Computed values

According to r²SCAN+U+rVV10, HgTi2Br6 [C2/m] has an electron effective mass for density of states calculations of 4.6 m_e, a conduction band effective density of states Nc at room temperature of 2.5e+20 cm^-3, an energy difference from the first conduction band to the next with the same spin of 0.04 eV, an energy separation to the opposite-spin conduction band minimum of 0.59 eV, a hole eff. mass of 1.3 m_e and a hole DOS mass mdh of 1.0 m_e.